Simulation summary

crystal, functional, remark, result
F-terminated diamond (111) covered by WN, r2SCAN with HSE06 band edges, this method failed its lab check, Schottky barrier height for electrons 3.72 eV; Schottky barrier height for holes 1.58 eV
Pt (001)–Sc2O3 (110) (bixbyite structure) interface, r2SCAN+rVV10 with HSE06 band edges, -, Schottky barrier height for electrons 3.21 eV
β-Ga2O3 (100) covered by MgIn, r2SCAN with HSE06 band edges, this method failed its lab check, Schottky barrier height for electrons 0.65 eV; Schottky barrier height for holes 3.54 eV
hexagonal Zr2InN (0001) on orthorhombic LaYO3 (100), r2SCAN+rVV10 with HSE06 band edges, this method failed a lab check: a barrier's change between two metals on one substrate, Schottky barrier height for electrons 1.73 eV; Schottky barrier height for holes 4.62 eV